Computed values

formula, symmetry, method, result
monoclinic Ga2LiSbO6, C2/c, DFT-r2SCAN, mean Bader basin volume (Li) 3.0 Å³; mean Bader basin volume (Ga) 8.6 Å³; mean Bader basin volume (Sb) 8.8 Å³; mean Bader basin volume (O) 13.6 Å³
trigonal Fe2Ac3LiO9, P-3m1, r²SCAN+U, mean Bader basin volume (Li) 2.7 Å³; mean Bader basin volume (Fe) 6.6 Å³; mean Bader basin volume (Ac) 19.7 Å³; mean Bader basin volume (O) 11.9 Å³
monoclinic AmMnOTe2, C2/m, DFT-r2SCAN, mean Bader basin volume (Mn) 11.9 Å³; mean Bader basin volume (Am) 20.5 Å³; mean Bader basin volume (O) 12.7 Å³; mean Bader basin volume (Te) 33.4 Å³
orthorhombic VMnMg2N4, Pmn2_1, DFT-r2SCAN, mean Bader basin volume (Mg) 5.2 Å³; mean Bader basin volume (Mn) 9.9 Å³; mean Bader basin volume (V) 7.9 Å³; mean Bader basin volume (N) 16.5 Å³
tetragonal Bi2Sr4S, I4/mmm, r²SCAN+rVV10, mean Bader basin volume (Sr) 22.6 Å³; mean Bader basin volume (Bi) 70.5 Å³; mean Bader basin volume (S) 30.6 Å³
monoclinic lithium aluminum chloride, P2_1/c, DFT-r2SCAN, mean Bader basin volume (Li) 3.9 Å³; mean Bader basin volume (Al) 4.5 Å³; mean Bader basin volume (Cl) 34.6 Å³
tetragonal Fe7Zn2O12, I4_1/amd, r²SCAN+U, mean Bader basin volume (Zn) 10.8 Å³; mean Bader basin volume (Fe) 8.1 Å³; mean Bader basin volume (O) 12.5 Å³
tetragonal indium(III) phosphide, P4_2/mnm, r²SCAN+rVV10, mean Bader basin volume (In) 22.2 Å³; mean Bader basin volume (P) 31.4 Å³
orthorhombic Pt6PdNi5, Cmmm, DFT-r2SCAN, mean Bader basin volume (Ni) 10.0 Å³; mean Bader basin volume (Pd) 13.9 Å³; mean Bader basin volume (Pt) 16.4 Å³
orthorhombic ZnNiTa, Pmma, DFT-r2SCAN, mean Bader basin volume (Ta) 14.6 Å³; mean Bader basin volume (Ni) 12.9 Å³; mean Bader basin volume (Zn) 14.2 Å³
tetragonal Ni9ScSb2, P4/mmm, DFT-r2SCAN, mean Bader basin volume (Sc) 9.3 Å³; mean Bader basin volume (Ni) 12.0 Å³; mean Bader basin volume (Sb) 16.1 Å³
monoclinic Co3Cs2F8, C2/m, r²SCAN+U, mean Bader basin volume (Cs) 36.5 Å³; mean Bader basin volume (Co) 9.7 Å³; mean Bader basin volume (F) 15.3 Å³
monoclinic ZnPtCa4, C2/c, DFT-r2SCAN, mean Bader basin volume (Ca) 19.4 Å³; mean Bader basin volume (Pt) 44.0 Å³; mean Bader basin volume (Zn) 57.8 Å³
Sc4Co4Ga, C2/m, DFT-r2SCAN, mean Bader basin volume (Sc) 11.8 Å³; mean Bader basin volume (Co) 20.3 Å³; mean Bader basin volume (Ga) 18.6 Å³
orthorhombic InMnLuSe3, Cmcm, r²SCAN+rVV10, mean Bader basin volume (Lu) 14.4 Å³; mean Bader basin volume (Mn) 13.5 Å³; mean Bader basin volume (In) 28.1 Å³; mean Bader basin volume (Se) 32.4 Å³
tetragonal MgLa5S8, I-4, DFT-r2SCAN, mean Bader basin volume (La) 20.7 Å³; mean Bader basin volume (Mg) 6.9 Å³; mean Bader basin volume (S) 27.5 Å³
La2MgCu, P4/mmm, DFT-r2SCAN, mean Bader basin volume (La) 28.0 Å³; mean Bader basin volume (Mg) 29.1 Å³; mean Bader basin volume (Cu) 25.8 Å³
Ti3In5, P21/m, DFT-r2SCAN, mean Bader basin volume (Ti) 14.1 Å³; mean Bader basin volume (In) 24.1 Å³
tetragonal Au2SrO4, I4_1/a, DFT-r2SCAN, mean Bader basin volume (Sr) 16.4 Å³; mean Bader basin volume (Au) 16.1 Å³; mean Bader basin volume (O) 12.4 Å³
monoclinic Zn3Au4Zr2, C2/m, DFT-r2SCAN, mean Bader basin volume (Zr) 13.9 Å³; mean Bader basin volume (Au) 22.4 Å³; mean Bader basin volume (Zn) 13.5 Å³
monoclinic Ag3LiTe2, C2/m, DFT-r2SCAN, mean Bader basin volume (Li) 4.6 Å³; mean Bader basin volume (Ag) 20.5 Å³; mean Bader basin volume (Te) 40.3 Å³
SrZnAsBr, R-3m, r²SCAN+rVV10, mean Bader basin volume (Sr) 18.9 Å³; mean Bader basin volume (Zn) 15.9 Å³; mean Bader basin volume (As) 31.3 Å³; mean Bader basin volume (Br) 41.3 Å³
orthorhombic InPt6Rh5, Cmmm, DFT-r2SCAN, mean Bader basin volume (Rh) 13.9 Å³; mean Bader basin volume (Pt) 16.3 Å³; mean Bader basin volume (In) 12.8 Å³
tetragonal AgCuCaGe2, I-4m2, DFT-r2SCAN, mean Bader basin volume (Ca) 14.1 Å³; mean Bader basin volume (Cu) 15.9 Å³; mean Bader basin volume (Ag) 20.3 Å³; mean Bader basin volume (Ge) 22.0 Å³